{"compound": "product complex for the gas-phase protonolysis reaction MoH2Cl2 + H2 → MoH3Cl + HCl", "system": "triplet", "method": "r2SCAN-D4//ωB97X-D3(BJ)", "remark": "not checked against measurements", "enthalpy at 298 K relative to the separated reactants [kJ/mol]": 106.0}
{"compound": "precursor complex in the gas-phase ligand metathesis of SnHCl with BH3 giving SnH2 and BH2Cl", "system": "singlet", "method": "PBE0-D3(BJ)//ωB97X-D3(BJ)", "remark": "not checked against measurements", "enthalpy at 298 K relative to the separated reactants [kJ/mol]": -163.3}
{"compound": "pre-reaction complex of the gas-phase protolysis Nb(CH3)3Cl2 + HCOOH → Nb(HCOO)(CH3)2Cl2 + CH4", "system": "singlet", "method": "PW6B95-D3(BJ)//ωB97X-D3(BJ)", "remark": "not checked against measurements", "enthalpy at 298 K relative to the separated reactants [kJ/mol]": -29.3}
{"compound": "reactant complex of the gas-phase oxidative addition Ir(MeCp) + HBr → IrH(MeCp)Br", "system": "triplet", "method": "PBE0-D3(BJ)//ωB97X-D3(BJ)", "remark": "not checked against measurements; strong spin-orbit coupling is left out", "enthalpy at 298 K relative to the separated reactants [kJ/mol]": -100.9}
{"compound": "an intermediate of the gas-phase ligand exchange Ni(tmeda)Cl2 + AlI3 → Ni(tmeda)ClI + AlClI2", "system": "triplet, with both the old and the new bonds; tmeda: tetramethylethylenediamine", "method": "PBE0-D3(BJ)//ωB97X-D3(BJ)", "remark": "not checked against measurements", "enthalpy at 298 K relative to the separated reactants [kJ/mol]": -137.9}
{"compound": "reactant complex of the gas-phase ligand exchange Mo(N(CH3)2)4 + AlCl3 → Mo(N(CH3)2)3Cl + Al(N(CH3)2)Cl2", "system": "singlet", "method": "ωB97M-V//ωB97X-D3(BJ) (ωB97X-V for some structures)", "remark": "not checked against measurements; spin-contaminated", "enthalpy at 298 K relative to the separated reactants [kJ/mol]": -190.6}
{"compound": "reactant complex of the gas-phase reaction Hf(CH3O)(MeCp)2(CH3) + B(OH)(OSiH3)2 → Hf(OB(OSiH3)2)(CH3O)(MeCp)2 + CH4", "system": "singlet; second reactant: a molecular model of boron's hydroxyl; surface modeled: silica", "method": "ωB97M-V//ωB97X-D3(BJ)", "remark": "not checked against measurements", "enthalpy at 298 K relative to the separated reactants [kJ/mol]": -74.5}
{"compound": "intermediate of the gas-phase ligand exchange Ni(dmap)2 + AlH3 → NiH(dmap) + AlH2(dmap)", "system": "singlet, with both the old and the new bonds, off the path; dmap: 1-dimethylamino-2-propoxide", "method": "PBE0-D3(BJ)//ωB97X-D3(BJ)", "remark": "not checked against measurements; spin-contaminated", "enthalpy at 298 K relative to the separated reactants [kJ/mol]": -169.3}
{"compound": "product complex of the gas-phase reaction Ru(cyclo[CHCHCHCHN])(EtCp) + Si(CH3)(OSiH3)3 → Ru(cyclo[CHCHCHCHN])(CH3) + Si(OSiH3)3(cyclo[C(CH2CH3)CHCHCHCH])", "system": "singlet; second reactant: a molecular model of a methyl; surface modeled: a low-k organosilicate", "method": "ωB97M-V//ωB97X-D3(BJ)", "remark": "not checked against measurements", "enthalpy at 298 K relative to the separated reactants [kJ/mol]": 167.4}
{"compound": "reactant complex of the gas-phase abstraction Ti(CH3)2Cp2 + OH → Ti(CH2)(CH3)Cp2 + H2O", "system": "doublet", "method": "r2SCAN-D4//ωB97X-D3(BJ)", "remark": "not checked against measurements", "enthalpy at 298 K relative to the separated reactants [kJ/mol]": -12.2}
{"compound": "reactant complex of the gas-phase reaction Ti(N(CH3)2)4 + cyclo[NHSiH2NHSiH2] → Ti(NHSiH2NHSiH2N(CH3)2)(N(CH3)2)3", "system": "singlet; second reactant: a molecular model of a silazane ring of two Si; surface modeled: silicon nitride", "method": "PBE0-D3(BJ)//ωB97X-D3(BJ)", "remark": "not checked against measurements; a structure keeps a stray imaginary mode", "enthalpy at 298 K relative to the separated reactants [kJ/mol]": -37.8}
{"compound": "product complex of the gas-phase protolysis Ir(acac)3 + HI → Ir(acac)2I + Hacac", "system": "singlet; Hacac: acetylacetone (enol), acac: acetylacetonate", "method": "ωB97M-V//ωB97X-D3(BJ)", "remark": "not checked against measurements", "enthalpy at 298 K relative to the separated reactants [kJ/mol]": -53.5}
{"compound": "precursor complex in the gas-phase ligand metathesis of TaH2F3 with AlH3 giving TaH3F2 and AlH2F", "system": "singlet", "method": "PBE0-D3(BJ)//ωB97X-D3(BJ)", "remark": "not checked against measurements", "enthalpy at 298 K relative to the separated reactants [kJ/mol]": -141.1}
{"compound": "reactant complex of the gas-phase abstraction Pt(MeCp)(CH3)3 + Br → Pt(MeCp)(CH2)(CH3)2 + HBr", "system": "doublet", "method": "r2SCAN-D4//ωB97X-D3(BJ)", "remark": "not checked against measurements", "enthalpy at 298 K relative to the separated reactants [kJ/mol]": -104.8}
{"compound": "the reactant complex of the gas-phase ligand exchange WH(O)Cl3 + AlH3 → WH2(O)Cl2 + AlH2Cl", "system": "singlet", "method": "ωB97M-V//ωB97X-D3(BJ)", "remark": "not checked against measurements", "enthalpy at 298 K relative to the separated reactants [kJ/mol]": -108.6}
{"compound": "the reactant complex of the gas-phase abstraction Ir(EtCp)(CO)2 + O → Ir(cyclo[C(CH2CH2)CHCHCHCH])(CO)2 + OH", "system": "triplet", "method": "ωB97M-V//ωB97X-D3(BJ)", "remark": "not checked against measurements", "enthalpy at 298 K relative to the separated reactants [kJ/mol]": -54.5}
{"compound": "intermediate in the gas-phase ligand-exchange reaction ScBr3 + SiH2Cl2 → ScHBr2 + SiHBrCl2", "system": "singlet, with both the old and the new bonds", "method": "r2SCAN-D4//ωB97X-D3(BJ)", "remark": "not checked against measurements", "enthalpy at 298 K relative to the separated reactants [kJ/mol]": 41.2}
{"compound": "intermediate in the gas-phase ligand-exchange reaction CoCl2 + Al(C2H5)3 → Co(C2H5)Cl + Al(C2H5)2Cl", "system": "quartet, with both the old and the new bonds", "method": "PW6B95-D3(BJ)//ωB97X-D3(BJ)", "remark": "not checked against measurements", "enthalpy at 298 K relative to the separated reactants [kJ/mol]": -147.1}
{"compound": "the reactant complex of the gas-phase insertion YCl3 + SiF2 → Y(SiClF2)Cl2", "system": "singlet", "method": "ωB97M-V//ωB97X-D3(BJ)", "remark": "not checked against measurements", "enthalpy at 298 K relative to the separated reactants [kJ/mol]": -111.3}
{"compound": "reactant complex of the gas-phase insertion MoH2(EtCp)2 + SiH2 → MoH(EtCp)2(SiH3)", "system": "singlet", "method": "ωB97M-V//ωB97X-D3(BJ)", "remark": "not checked against measurements", "enthalpy at 298 K relative to the separated reactants [kJ/mol]": -105.6}
{"compound": "product complex of the gas-phase abstraction Al(CH3CH(CH3)O)(CH3)2 + NH2 → Al(CH3CH(CH2)O)(CH3)2 + NH3", "system": "doublet", "method": "r2SCAN-D4//ωB97X-D3(BJ)", "remark": "not checked against measurements", "enthalpy at 298 K relative to the separated reactants [kJ/mol]": -126.8}
{"compound": "product complex of the gas-phase reaction Si(CH3)3(NHSi(CH3)3) + Si(NH2)(OSiH3)3 → Si(CH3)3(NH2) + Si(CH3)3(NHSi(OSiH3)3)", "system": "singlet; second reactant: a molecular model of an amino group on oxide; surface modeled: silicon oxynitride", "method": "PW6B95-D3(BJ)//ωB97X-D3(BJ)", "remark": "not checked against measurements", "enthalpy at 298 K relative to the separated reactants [kJ/mol]": -42.5}
{"compound": "precursor complex in the gas-phase ligand metathesis of Hf(CH3)3F with Al(CH3)3 giving Hf(CH3)4 and Al(CH3)2F", "system": "singlet", "method": "ωB97M-V//ωB97X-D3(BJ)", "remark": "not checked against measurements", "enthalpy at 298 K relative to the separated reactants [kJ/mol]": -74.3}
{"compound": "pre-reaction complex of the gas-phase protolysis Rh(CH3O)2Cl + CH3OH → Rh(CH3O)3 + HCl", "system": "singlet", "method": "PBE0-D3(BJ)//ωB97X-D3(BJ)", "remark": "not checked against measurements", "enthalpy at 298 K relative to the separated reactants [kJ/mol]": -53.9}
{"compound": "precursor complex in the gas-phase ligand metathesis of GeH3Cl with AlH3 giving GeH4 and AlH2Cl", "system": "singlet", "method": "ωB97M-V//ωB97X-D3(BJ)", "remark": "not checked against measurements", "enthalpy at 298 K relative to the separated reactants [kJ/mol]": -41.8}
{"compound": "product complex for the gas-phase protonolysis reaction Nb(CH3O)5 + HCOOH → Nb(CH3O)4(HCOO) + CH3OH", "system": "singlet", "method": "PW6B95-D3(BJ)//ωB97X-D3(BJ)", "remark": "not checked against measurements", "enthalpy at 298 K relative to the separated reactants [kJ/mol]": -103.3}
{"compound": "the reactant complex of the gas-phase insertion TaI5 + SiHCl → Ta(SiHClI)I4", "system": "singlet", "method": "r2SCAN-D4//ωB97X-D3(BJ)", "remark": "not checked against measurements", "enthalpy at 298 K relative to the separated reactants [kJ/mol]": -120.3}
{"compound": "gas-phase MoH(O)2Cl + AlH3 ligand-exchange product complex before dissociation into MoH2(O)2 and AlH2Cl", "system": "singlet", "method": "r2SCAN-D4//ωB97X-D3(BJ)", "remark": "not checked against measurements", "enthalpy at 298 K relative to the separated reactants [kJ/mol]": -168.3}
{"compound": "the reactant complex of the gas-phase abstraction ScCp2Cl + H → ScCp2 + HCl", "system": "doublet", "method": "PW6B95-D3(BJ)//ωB97X-D3(BJ)", "remark": "not checked against measurements", "enthalpy at 298 K relative to the separated reactants [kJ/mol]": -22.2}
{"compound": "entrance-channel complex of the gas-phase Ga(C2H5)3 + CH3 → Ga(C2H4)(C2H5)2 + CH4 abstraction", "system": "doublet", "method": "r2SCAN-D4//ωB97X-D3(BJ)", "remark": "not checked against measurements", "enthalpy at 298 K relative to the separated reactants [kJ/mol]": -24.8}
{"compound": "product complex of the gas-phase protolysis Rh(Me-amd)(CO)2 + N2H4 → Rh(NH2NH)(CO)2 + HMe-amd", "system": "singlet; HMe-amd: N,N'-dimethylacetamidine, Me-amd: N,N'-dimethylacetamidinate", "method": "r2SCAN-D4//ωB97X-D3(BJ)", "remark": "not checked against measurements", "enthalpy at 298 K relative to the separated reactants [kJ/mol]": -32.9}
{"compound": "prereaction complex for gas-phase formation of PtHBrCl2(CO) from PtCl2(CO) and HBr by oxidative addition (OA)", "system": "singlet", "method": "ωB97M-V//ωB97X-D3(BJ)", "remark": "not checked against measurements", "enthalpy at 298 K relative to the separated reactants [kJ/mol]": -92.7}